With TM, we obtain for monoclinic Cs2AcLaSeS3 (Pm, monoclinic) (remark: doubtful) an electron effective mass m* of 0.54 mₑ.
With EAM (force field), we obtain for orthorhombic TiCoCuAl (Pmm2, orthorhombic) (remark: doubtful: it relaxed to a cell whose proportions differ from the given one's by over 8%) an average volume per atom of 14.3 A^3/atom.
Calculations on trigonal TiV2SiC4 (P3m1, trigonal) with DFT-LDA yield an average volume per atom of 11.2 A^3/atom.
With HSE, we obtain for MgZr3Zn2NiAl2 (Amm2) a DOS near E_F (about ±0.2 eV) of 0.274 states/eV per atom.
Calculations on tetragonal Hf2TiNbGe2 (P-4m2, tetragonal) with r²SCAN yield a DOS near E_F (about ±0.2 eV) of 0.518 states/eV per atom, a directionally averaged bare plasma frequency of 3.745 eV, an in-plane Drude plasma frequency of 3.972 eV, a c-axis Drude plasma frequency of 3.244 eV, a directionally averaged resistivity–mean free path product of 15.81 10⁻¹⁶ Ω m² and a basal-plane ρλ of 14.34 10⁻¹⁶ Ω m².
Calculations on wurtzite MgTe (P63mc, hexagonal) (-0.75% equibiaxial strain in (0001)) with r²SCAN yield an elastic strain energy of 0.806 meV/atom and an average of the two in-plane principal stresses (tension taken as positive) of -0.520 GPa.
With GGA-PBEsol, we obtain for InCrO2 (R-3m) (+1.5% biaxial strain in the (11-20) plane) (remark: doubtful) a spin polarisation near the Fermi level of 70.90 %.
Calculations on tetragonal Pt2AuZn3 (P4/mmm, tetragonal) with PET-OMAD-S (machine-learned potential) yield an E_form of -0.46 eV per atom.
With PBEsol+DMFT, we obtain for Ta2W4Ti (R-3m) a theoretical band gap E_g of 0.00 eV.
With r2SCAN+SOC, we obtain for tetragonal Nb3Rh2Pt (P4/mmm, tetragonal) an E_form of -0.53 eV per atom.
With r2SCAN+SOC, we obtain for orthorhombic ZrNb2C2 (Immm, orthorhombic) a DOS near E_F (about ±0.2 eV) of 0.297 states/eV per atom.
Calculations on hexagonal AlS (P63/mmc, hexagonal) (at 6 gigapascals) with optPBE-vdW yield an average volume per atom of 19.8 A^3/atom.
With GGA-PBEsol, we obtain for Ta2Se3 (P21/m) (-2.4% biaxial strain in the (100) plane) a DOS near E_F (about ±0.2 eV) of 0.353 states/eV per atom, an elastic strain energy of 14.24 meV/atom and an average of the two in-plane principal stresses (tension taken as positive) of -5.041 GPa.
Calculations on Sr4MgTe5 (R-3m) with r²SCAN yield an electron effective mass m* of 0.38 mₑ.
With r²SCAN, we obtain for Y3Co2Ga (P4/mmm) (-2.25% biaxial strain in the (001) plane, other dimensions held) a DOS near E_F (about ±0.2 eV) of 0.480 states/eV per atom, a spin polarisation near the Fermi level of -3.58 %, a highest spin moment of any atom of 1.398 Bohr magnetons and an average of the two in-plane principal stresses (tension taken as positive) of -4.085 GPa.
Calculations on orthorhombic SrO2 (Immm, orthorhombic) (uniaxial strain ε = -1% along [100]) with HSE yield a theoretical band gap E_g of 4.20 eV.
With MN12-SX, we obtain for β-Si3N4 a theoretical lowest direct bandgap of 5.970 eV. Measurements on Si3N4 (c (cubic), Fd-3m) find a band gap of 4.8 eV.
With LDA (VWN), we obtain for monoclinic MgAgAl4 (C2/m, monoclinic) (+1.6% equibiaxial strain in (001)) a DOS near E_F (about ±0.2 eV) of 0.374 states/eV per atom.
With PET-MAD-S 1.6 (machine-learned potential), we obtain for tetragonal SrCuPF (P4/nmm, tetragonal) (using the SrCuAsF cell parameters) a lowest Γ-point phonon frequency excluding acoustic modes (imaginary reported as negative) of 72.89 cm-1.
Calculations on ScBrI2 (P21/m) with DD-RSH-CAM+SOC yield a theoretical lowest direct bandgap of 3.735 eV.
With PBEsol+DMFT, we obtain for monoclinic TaMnS4 (P2/m, monoclinic) a theoretical band gap E_g of 0.00 eV.
Calculations on rhombohedral Sb3GaAlN5 (R3m, rhombohedral) with SCAN+rVV10 yield a DOS near E_F (about ±0.2 eV) of 0.264 states/eV per atom.
Calculations on tetragonal ScPd2Sb (I4/mmm, tetragonal) with GGA-PBEsol yield a theoretical band gap E_g of 0.00 eV.
Calculations on rhombohedral BeZn3Se4 (R3m, rhombohedral) with HSE yield a theoretical lowest direct bandgap of 2.758 eV.